DFT results

DFT (LDA) run on TaNb2CN2 [No. 71], (010)-oriented surface, thickness t = 6.6 Å finished: electronic density of states near the Fermi level (within about 0.2 eV) = 0.609 states/eV per atom
DFT (LDA) run on Fe [No. 225], (111)-oriented surface, thickness t = 11.8 Å (remark: doubtful) finished: electronic density of states near the Fermi level (within about 0.2 eV) = 1.885 states/eV per atom
DFT-PBE run on NbWTe4 [Cm], sheet, 1 layer finished: electronic density of states near the Fermi level (within about 0.2 eV) = 0.655 states/eV per atom
DFT-PBE run on FeB-type TiSi [Pnma], (010) surface, 7.2 Å film finished: electronic density of states near the Fermi level (within about 0.2 eV) = 0.650 states/eV per atom
revPBE+D3 run on Ga2InAsSb2 [No. 156] finished: electronic density of states near the Fermi level (within about 0.2 eV) = 0.068 states/eV per atom
WC run on AuAg [No. 166] finished: electronic density of states near the Fermi level (within about 0.2 eV) = 0.282 states/eV per atom, mean Fermi velocity ⟨v_F⟩ = 13.23 10⁵ m/s
DFT-PBEsol run on WGeSi [No. 107], (100)-oriented surface, thickness t = 8.1 Å finished: electronic density of states near the Fermi level (within about 0.2 eV) = 0.552 states/eV per atom
WC run on L12 Fe3Pt [No. 221], (111)-oriented surface, thickness t = 6.4 Å finished: electronic density of states near the Fermi level (within about 0.2 eV) = 1.284 states/eV per atom, DOS spin polarization near E_F = -59.55 %, highest spin moment of any atom = 2.715 μ_B
AM05 run on CuSn4 [No. 68], (110)-oriented surface, thickness t = 8.5 Å (remark: doubtful) finished: electronic density of states near the Fermi level (within about 0.2 eV) = 0.416 states/eV per atom
vdW-DF-cx run on Ag2In3 [No. 164], (10-10)-oriented surface, thickness t = 12.2 Å finished: electronic density of states near the Fermi level (within about 0.2 eV) = 0.475 states/eV per atom
rSCAN run on fcc Hf finished: electronic density of states near the Fermi level (within about 0.2 eV) = 1.321 states/eV per atom, mean Fermi velocity ⟨v_F⟩ = 4.822 10⁵ m/s
DFT-PBE run on HfCoNiSi2 [I-4m2] finished: electronic density of states near the Fermi level (within about 0.2 eV) = 0.586 states/eV per atom, DOS spin polarization near E_F = 3.24 %, G_Hill = 88.67 GPa, polycrystalline Young's modulus (Hill) = 228.0 GPa, C11 = 263.9 GPa, C12 = 109.2 GPa
RPBE run on GaAl [No. 166], (10-10)-oriented surface, thickness t = 10.0 Å (remark: doubtful) finished: electronic density of states near the Fermi level (within about 0.2 eV) = 0.388 states/eV per atom
DFT-PBE run on Ni, (111)-oriented surface, thickness t = 4.0 Å finished: electronic density of states near the Fermi level (within about 0.2 eV) = 1.806 states/eV per atom, DOS spin polarization near E_F = -80.38 %, highest spin moment of any atom = 0.745 μ_B
DFT-PBEsol run on IrPtGeSi [No. 11], (010)-oriented surface, thickness t = 5.4 Å finished: electronic density of states near the Fermi level (within about 0.2 eV) = 0.486 states/eV per atom
DFT-r2SCAN run on IrAl, thin (110)-oriented layer, thickness ≈ 11 Å, Pt substituted for the outermost Al (remark: doubtful) finished: electronic density of states near the Fermi level (within about 0.2 eV) = 0.472 states/eV per atom
DFT-PBEsol run on Ti4CN [No. 65], (100)-oriented surface, thickness t = 14.1 Å finished: electronic density of states near the Fermi level (within about 0.2 eV) = 0.769 states/eV per atom
DFT-PBEsol run on ThAgPO [P4/nmm], (100) surface, 9.9 Å film finished: electronic density of states near the Fermi level (within about 0.2 eV) = 0.121 states/eV per atom
DFT (LDA) run on LaNiBN [No. 129] finished: electronic density of states near the Fermi level (within about 0.2 eV) = 0.424 states/eV per atom
rev-vdW-DF2 run on TiN, (110)-oriented surface, thickness t = 4.5 Å finished: electronic density of states near the Fermi level (within about 0.2 eV) = 0.582 states/eV per atom
DFT-PBEsol run on NaCoO2 [Pmmn], (010) surface, 8.6 Å film finished: electronic density of states near the Fermi level (within about 0.2 eV) = 0.504 states/eV per atom, DOS spin polarization near E_F = -85.64 %, highest spin moment of any atom = 1.392 μ_B
RPBE run on In [R-3m], (10-11) surface, 5.8 Å film (remark: doubtful) finished: electronic density of states near the Fermi level (within about 0.2 eV) = 0.664 states/eV per atom
DFT-PBE run on W3Mo2 [C2/m], (100) surface, 10.6 Å film finished: electronic density of states near the Fermi level (within about 0.2 eV) = 0.714 states/eV per atom
DFT-PBE run on Ti2NbN3 [No. 71] finished: electronic density of states near the Fermi level (within about 0.2 eV) = 0.442 states/eV per atom